cubic ZnS by rSCAN => theoretical widest gap near the Fermi level 2.717 eV, theoretical gap between filled and empty levels 2.717 eV [experimental value: band gap 3.6 eV (sphalerite, at Γ)]
blue gold (AuIn₂), (111) surface plane, slab thickness = 15.1 Å by DFT (PBE) (remark: doubtful: it includes the strain energy of another functional's geometry) => surface energy 0.46 J/m²